Crystal; Case; Functional; Remark; Result
a (001) superlattice of perovskite SrTiO3 and CaTiO3; 1 and 3 cation planes in turn, stress-free, space group Pmc21; r²SCAN+rVV10; not checked against measurements; "Ca-site ECoN 8; maximum atomic displacement of Ca relative to its ideal position 0.26 Å; mean bond distance around Ti 1.950 Å; minimum bond length around Ti 1.894 Å; Ti-site ECoN 5.9; maximum atomic displacement of Ti relative to its ideal position 0.08 Å"
Ca:Hf0.5Zr0.5O2 in the antipolar Pbca phase, 6.25 cation% Ca, with compensating V_O on 3.12% of O sites; 0% biaxial strain relative to the polar phase's (001) plane, lowest-energy orientation for this phase, one Hf15Zr15Ca2O62 SQS cell; r²SCAN+rVV10; -; "effective coordination of Ca atoms 5.8; mean bond length around Ca 2.315 Å; effective coordination of Hf atoms 6.6; mean bond length around Hf 2.126 Å; effective coordination of Zr atoms 6.6; mean bond length around Zr 2.147 Å"